MoTeSe (space group P-3m1)
functional: r2SCAN+D4
remark: or more
maximum eigenvalue of the hole effective-mass tensor: 50 m_e

Hf3Se2S7 (space group P-1)
functional: a calculation of effective masses (r2SCAN on HSE06+D3's structure, without spin-orbit coupling)
maximum eigenvalue of the hole effective-mass tensor: 2.78 m_e
vertical energy spacing from the valence band edge to the next band below: 0.20 eV
smallest splitting between the lowest and next conduction bands near the conduction band minimum: 0.05 eV
minimum VB1–VB2 splitting over states near the VBM: 0.02 eV
magnitude of the exchange splitting of the conduction band edge: 0.00 eV
splitting between the spin-up and spin-down valence band maxima: 0.00 eV

CaMn2As2 (space group P-3m1)
functional: r2SCAN+rVV10
maximum eigenvalue of the hole effective-mass tensor: 1.36 m_e
vertical energy spacing from the valence band edge to the next band below: 0.00 eV
smallest splitting between the lowest and next conduction bands near the conduction band minimum: 0.85 eV
minimum VB1–VB2 splitting over states near the VBM: 0.00 eV

Sr3H4S5 (space group P-3m1)
functional: r2SCAN+rVV10
maximum eigenvalue of the hole effective-mass tensor: 6.17 m_e
vertical energy spacing from the valence band edge to the next band below: 0.00 eV
smallest splitting between the lowest and next conduction bands near the conduction band minimum: 0.52 eV
minimum VB1–VB2 splitting over states near the VBM: 0.00 eV

Sr3Mn4Hg2P6 (space group C2/m)
functional: r2SCAN+rVV10
maximum eigenvalue of the hole effective-mass tensor: 2.00 m_e
vertical energy spacing from the valence band edge to the next band below: 0.03 eV
smallest splitting between the lowest and next conduction bands near the conduction band minimum: 0.28 eV
minimum VB1–VB2 splitting over states near the VBM: 0.00 eV
magnitude of the exchange splitting of the conduction band edge: 0.00 eV
splitting between the spin-up and spin-down valence band maxima: 0.00 eV

ellisite (Tl3AsS3)
functional: r²SCAN
maximum eigenvalue of the hole effective-mass tensor: 1.37 m_e
vertical energy spacing from the valence band edge to the next band below: 0.75 eV
smallest splitting between the lowest and next conduction bands near the conduction band minimum: 0.77 eV
minimum VB1–VB2 splitting over states near the VBM: 0.00 eV
larger of the average electron and hole effective masses: 1.08 m_e

Zn2P2Se6 (space group C2/m)
functional: r2SCAN+rVV10
maximum eigenvalue of the hole effective-mass tensor: 4.08 m_e
vertical energy spacing from the valence band edge to the next band below: 0.68 eV
smallest splitting between the lowest and next conduction bands near the conduction band minimum: 0.89 eV
minimum VB1–VB2 splitting over states near the VBM: 0.40 eV
magnitude of the exchange splitting of the conduction band edge: 0.00 eV
splitting between the spin-up and spin-down valence band maxima: 0.00 eV

Mg2SnO4 (space group Pbam)
functional: r²SCAN
maximum eigenvalue of the hole effective-mass tensor: 3.98 m_e
vertical energy spacing from the valence band edge to the next band below: 0.28 eV
smallest splitting between the lowest and next conduction bands near the conduction band minimum: 1.91 eV
minimum VB1–VB2 splitting over states near the VBM: 0.15 eV